Calculated properties

melt-quenched amorphous InGaZnO$_{4}$ (quench rate 270 K/ps), O atom (bonded to 1 In, 1 Ga and 1 Zn; 3.31 Å from the defect) at an O vacancy (charge 0; the missing O was bonded to 2 In, 1 Ga and 1 Zn; nearest metals Ga at 1.5 Å, Zn at 2.2 Å, In at 2.3 Å, In at 2.8 Å and Ga at 3.3 Å); LAK on r2SCAN geometries (remark: such values missed their lab check; a learned potential made the glass); quadrupole coupling C_Q of ¹⁷O: 4.20 MHz